bare TiN(100) against amorphous Al2O3 terminated by 7.2 OH per nm², initial uptake of bis(tert-butylimido)bis(dimethylamido)molybdenum with no inhibitor, precursor at 10 Pa | transition-state theory on rev-vdW-DF2//r2SCAN+rVV10 (no better than guessing on published processes) (remark: this method missed its lab check on sticking probabilities; first steps on ideal surfaces, not a film's selectivity; one patch of a glass that a learned potential made; the slab has a lower form; this approach missed its lab check on selectivity; uptake on TiN(100) may be too high) | log10 of the uptake rate on TiN(100) over that on Al2O3 (150 °C) 0.2